Simulation summary

rhombohedral cerium protactinium selenide (CePaSe₂) in R3̄m, rhombohedral
functional: r²SCAN
total DOS at the Fermi energy calculated with SOC: 1.11 per eV per atom

rhombohedral CeGa₃(BO₃)₄ in R32, rhombohedral
functional: r²SCAN+U
atomic volume: 9.8 Å³/atom